Computed values

rev-vdW-DF2//r²SCAN+rVV10 gives the reaction B(CH3)3(g) → B(CH3)2* + CH3* (dissociative adsorption; B(CH3)2 goes to the Ge rest atom and CH3 to the Ge adatom) at an adatom and the nearest rest atom (bare Ge and bare Ge) on clean Ge(111)-2x2, adatom model (surface supercell of 1.66 nm²) (remark: not checked against measurements) an energy of adsorption before reaction, with negative values for bound states of -0.38 eV, an E(product) − E(separated reactants) of -0.26 eV and a product energy referenced to the separated reactants, at the energetically preferred site found of -0.54 eV.
HSE06 predicts that a Ru substitutional on Zr (Ru_Zr) in Pb2ZrTiO6 [R3m] has a Ru–O nearest-neighbour bond length for charge 0 of 1.87 Å, a Ru dopant offset from the lattice site at q = 0 of 0.18 Å, a Ru–O nearest-neighbour bond length for charge -1 of 1.99 Å, a Ru dopant offset from the lattice site at q = -1 of 0.19 Å, a Ru–O nearest-neighbour bond length for charge -2 of 2.09 Å and a Ru dopant offset from the lattice site at q = -2 of 0.22 Å.
transition-state theory with Eckart tunneling on ωB97M-V//ωB97X-D3(BJ) predicts that the reaction of TiBr3F with HF to form TiBr2F2 and HBr in the gas phase (remark: this method missed its lab check on rates) has a high-pressure-limit log₁₀(reaction efficiency per collision) at 100 °C of -8.3, a high-pressure-limit log₁₀(reaction efficiency per collision) at 200 °C of -7.4, a high-pressure-limit log₁₀(reaction efficiency per collision) at 300 °C of -6.8 and a high-pressure-limit log₁₀(reaction efficiency per collision) at 400 °C of -6.3.
TASK on r²SCAN geometries predicts that Ta-doped rutile GeO2 (P42/mnm) with 4.17% of the Ge sites substituted (1.5×10²¹ cm⁻³) (periodically doped with neutral impurities, r2SCAN cell parameters from before doping, excluding SOC) (remark: not checked against measurements; other states lie between the host-like edges) has a theoretical gap between occupied and unoccupied bands of the doped supercell at the sampled k-points of 0.161 eV.
rev-vdW-DF2 predicts that the CCCH(O)O adsorbate on Ir(100) has a minimum adsorbate–surface C–Ir distance of 1.99 Å, a minimum adsorbate–surface O–Ir distance of 2.14 Å, a maximum C-C bond length within the adsorbate of 1.53 Å, a r(C–H) within the adsorbate of 1.10 Å and a r(C–O) within the adsorbate of 1.43 Å.
harmonic transition-state theory on rev-vdW-DF2 gives the reaction CH3CH2C* → CH3CHC* + H* on Al-terminated Ni2Al3(10-11) (remark: this method missed its lab check on barriers) a log₁₀ of the forward rate constant kf (s⁻¹) at 200 °C of 2.7, a log₁₀ of the forward rate constant kf (s⁻¹) at 300 °C of 4.5, a log₁₀ of the forward rate constant kf (s⁻¹) at 400 °C of 5.8 and a log10 of the site-normalized backward rate constant in s⁻¹ at unit coverages, 300 °C of 6.1.
HSE06 gives the Ti-on-W substitutional defect in unsupported monolayer 2H-WS2 subjected to 2% equibiaxial compression (remark: such sites, shapes and spins missed their lab check) a d(Ti–S) to the nearest neighbour at q = +1 of 2.39 Å, a Bader charge of the Ti atom in charge state +1 of 1.69 e, a d(Ti–S) to the nearest neighbour at q = 0 of 2.38 Å, a Bader charge of the Ti atom in charge state 0 of 1.68 e, a total spin magnetisation (q = -1) of 1 Bohr magnetons and a d(Ti–S) to the nearest neighbour at q = -1 of 2.35 Å.
rev-vdW-DF2 predicts that an ordered monolayer of the alkyne C6H10 (R-C≡CH → RCC* + ½ H2, R = butyl) on pristine Ag(111) (1-molecule cell, 4.63 molecules/nm²) has a no. of gauche bonds in tails of 0 per cell, an average number of molecule–surface bonds of 3 per molecule and a mean molecule–substrate carbon–silver bond distance of 2.30 Å.
HSE06 gives a Zn substitutional on Al next to an Y substitutional on Al (Zn_Al–Y_Al) in alpha-Al2O3 (charge +1, spin 1, about C1 symmetry, nucleus: Y with 8 O at 2.07 to 3.03 Å, part of the defect, 3.09 Å from the atom with the most spin) a spin-up minus spin-down electron count in the atom's Voronoi cell of 0.009 electrons, a s-projected spin magnetization within the atom's PAW sphere of 0.002 electrons, a PAW-sphere p spin population of the atom of 0.014 electrons, a d-orbital spin population in the atom's PAW sphere of 0.010 electrons and a Nf↑ − Nf↓ in the atom's PAW sphere of 0.003 electrons.
HSE06-D3(BJ)//r²SCAN+rVV10 gives the etch step (*O)3Si(OSi(CH3)3) + HF(g) → (*O)2SiF(OSi(CH3)3) + *OH (HF breaking the Si-O back bond) on a-SiO2 with 2.1 OSiMe3/nm² and 2.1 OH/nm² (Si site, reactant r(Si-O) = 1.59, 1.61, 1.65, 1.65 Å, rupture of the 1.65 Å bond, A_cell = 1.45 nm²) (remark: one patch of a glass that a learned potential made; one site of one small amorphous model) a theoretical energy gap Eg of the thin slab with its surface states prior to the reaction of 6.50 eV, a pre-reaction highest occupied energy level of the slab with respect to vacuum of -7.68 eV, an energy of the lowest unoccupied state of the initial slab, referenced to vacuum of -1.18 eV, a theoretical E_gap (thin slab, incl. surface states, TS) of 6.29 eV and a theoretical bandgap of the thin slab with surface states in the adsorbed-product configuration of 6.37 eV.
harmonic transition-state theory on optB88-vdW//rev-vdW-DF2 predicts that the reaction O2* → 2 O* on Ru(10-15) precovered with 2.2 tmm per nm² (1.35 nm² cell, tmm: trimethylenemethane) (remark: the same calculation in rev-vdW-DF2 missed its lab check on clean surfaces' barriers; counts from the reactant's rearranged layer; the search may have missed a lower arrangement of the layer; any barrier to entering the layer is left out; no saddle was found on the path) has a log10 of the unblocked reaction probability per gas-surface encounter at 300 °C (no blocking by the layer) of 0.0.
RPBE//rev-vdW-DF2 predicts that CH3OH* → CH3O* + H* on ethylbenzene-precovered Mo(321) (1.2 molecules/nm²) (1.67 nm² cell, PhEt: ethylbenzene) (remark: not checked against measurements) has a surface reaction energy ΔE, each adsorbate in its own cell of -1.79 eV.